formula	case	theory	remark	result
pristine Ru(0001)	band of the antisymmetric C-H stretch of CH3 bonded to C (4 modes per cell) at the reacting site before the step ZnEt* → Zn* + Et* (earlier: ZnEt2 dissociates at its bond to Et), 1.0 nm² cell	rev-vdW-DF2	not checked against measurements	infrared intensity (per cell, field normal to the surface) 19 km/mol
α-cristobalite SiO$_{2}$(101) surface with 4.9 single silanol groups per nm²	band of the rock of CH3 bonded to Si (mixed with the antisymmetric Si-C stretch of CH3 bonded to Si; the 2nd highest in wavenumber of 3 such; 2 modes per cell) at the reacting site before the step O-SiMe3* + SiH(NMe2)3 → O-SiH(NMe2)2* + SiMe3(NMe2) (earlier: SiMe3(NMe2) binds at O-H and loses NMe2 as HNMe2), 1.6 nm² cell	rev-vdW-DF2	not checked against measurements	infrared intensity (per cell, field normal to the surface) 0.2 km/mol
β-Si3N4(0001) with 6.0 NH2 and 6.0 NH per nm²	band of the bend of NH bonded to two Si (one mode per cell) at the reacting site after the step N-H* + SiPh(OMe)3 → N-SiPh(OMe)2* + MeOH, 1.5 nm² cell	PBEsol	not checked against measurements; the product may have lower forms; rough, from few k-points	infrared intensity (per cell, summed over both in-plane directions) 63 km/mol
Si(100)-(2×1), with one H on each dimer atom	band of the antisymmetric Mo-N stretch of N bonded to C and Mo (mixed with the C-N stretch of N bonded to C and Mo; rock of CH3 bonded to C; one mode per cell) at the reacting site after the step Si-H* + Mo(NtBu)2(NMe2)2 → Si-Mo(NtBu)2(NMe2)* + HNMe2, 1.2 nm² cell	PBEsol	not checked against measurements; the product may have lower forms; rough, from few k-points	infrared intensity (per cell, summed over both in-plane directions) 17 km/mol
a-InGaZnO$_{4}$ with 6.9 surface OH sites per nm²	band of the Si-O stretch of O bonded to Ga and Si (one mode per cell) at the reacting site before the step O-SiH2(NEt2)* + H2O → O-SiH2(OH)* + HNEt2 (earlier: SiH2(NEt2)2 binds at O-H and loses NEt2 as HNEt2), 1.2 nm² cell	r²SCAN+rVV10	not checked against measurements; one small patch, and a learned potential made the glass	infrared intensity (per cell, field normal to the surface) 17 km/mol
half a monolayer of O in threefold-hollow sites on Mo(110), 2×1	band of the rock of NH2 bonded to Mo and N (mixed with the twist of NH2 bonded to Mo and N; bend of NH bonded to two Mo and N; one mode per cell) at the reacting site after the step N2H4 → NHNH2* + H* (N2H4 dissociates at a bond to H), 1.1 nm² cell	rev-vdW-DF2	not checked against measurements; the product may have lower forms	infrared intensity (per cell, field normal to the surface) 0.0 km/mol
hydroxyl-terminated α-Al$_{2}$O$_{3}$(0001) (15.3 μ-OH/nm²)	band of the scissor of CH2 bonded to two C (mixed with the bend of CH bonded to two C and Ru; 2 modes per cell) at the reacting site after the step Ru(chd)(CO)3 → Ru(chd)(CO)2* + CO (chd = 1,3-cyclohexadiene), 1.4 nm² cell	r²SCAN+rVV10	not checked against measurements; the product may have lower forms	infrared intensity (per cell, field normal to the surface) 2.5 km/mol
AlN(10-10), with one NH2 on each top Al and one H on each top N	band of the scissor of CH2 bonded to C and N (mixed with the antisymmetric deformation of CH3 bonded to C; antisymmetric deformation of CH3 bonded to N; 3 modes per cell) at the reacting site after the step N-H* + Hf(NEtMe)4 → N-Hf(NEtMe)3* + HNEtMe, 0.9 nm² cell	r²SCAN+rVV10	not checked against measurements; noisy force constants; the product may have lower forms	infrared intensity (per cell, field normal to the surface) 1.2 km/mol
O-capped TiN(111), 1 ML O at next-layer N sites, H on one O in three	band of the rock of CH3 bonded to Si (the 3rd highest in wavenumber of 3 such; one mode per cell) at the reacting site after the step O-H* + SiMe3(NMe2) → O-SiMe3* + HNMe2, 0.9 nm² cell	r²SCAN+rVV10	not checked against measurements; an idealized termination; the product may have lower forms	infrared intensity (per cell, field normal to the surface) 0.0 km/mol
a-HfO$_{2}$ with 6.7 surface OH sites per nm²	band of the bend of OH bonded to two Hf (the highest in wavenumber of 5 such; one mode per cell) at the reacting site before the step O-H* + MoO2Cl2 → O-MoO2Cl* + HCl, 1.2 nm² cell	PBEsol	not checked against measurements; one small patch, and a learned potential made the glass	infrared intensity (per cell, field normal to the surface) 11 km/mol
bare Ir(111)	band of the skeletal bend at N bonded to two C and two Ir (mixed with the rock of CH3 bonded to N; the highest in wavenumber of 3 such; one mode per cell) at the reacting site before the step SiMe3* → SiMe2* + Me* (earlier: SiMe3(NMe2) dissociates at its bond to NMe2), 1.0 nm² cell	r²SCAN+rVV10	not checked against measurements	infrared intensity (per cell, field normal to the surface) 0.0 km/mol
H-terminated Ge(100)-(2×1) (one H per dimer atom)	band of the rock of CH3 bonded to Si (the 3rd highest in wavenumber of 3 such; one mode per cell) at the reacting site after the step Ge-H* + SiMe3(NMe2) → Ge-SiMe3* + HNMe2, 1.3 nm² cell	PBEsol	not checked against measurements; the product may have lower forms	infrared intensity (per cell, field normal to the surface) 0.0 km/mol